DFT results

Crystal, Symmetry, System, Functional, Result
CuInHfO4 (copper indium hafnium oxide), "Pmc21, No. 26", -, AM05, DOS within ~0.4 eV of E_F 0.217 states/eV per atom
L12 Ni3Sn, Pm-3m, "Ir substituting for Ni, 1 in 24", r2SCAN, unit cell dimension a 3.703 Å; ⟨d⟩ from the doped site to its 12 NNs 2.655 Å; lattice volume change on a per-atom basis 1.242 %
ordered CdS0.2Te0.8, "Imm2, No. 44", "(100) slab, 4.5 Å thin film", PBEsol, IP 5.5 eV
double perovskite lanthanum zinc titanate, -, "Hf at the La position, substituted fraction x = 1/8", PET-OMat-S (machine-learned potential), substitutional energy 0.9 eV
Hf3NbS8 (hafnium niobium sulfide), "P-3m1, No. 164", -, LDA, DOS within ~0.4 eV of E_F 0.244 states/eV per atom
TaSi2, P3212, "Ir substituting for Ta, 1 in 9", HSE06, DOS within ~0.4 eV of E_F 0.211 states/eV per atom
Mo-Al compound MoAl5, "P6322, No. 182", -, PBEsol+DMFT, largest screened d-shell local moment in the paramagnetic phase 0.057 Bohr magnetons; largest instantaneous d-shell magnetic moment 1.727 Bohr magnetons
copper germanium sulfide, "Imm2, No. 44", "O at the S position (next to 2 Cu and 2 Ge), substituted fraction x = 1/15", r2SCAN, DOS within ~0.4 eV of E_F 0.125 states/eV per atom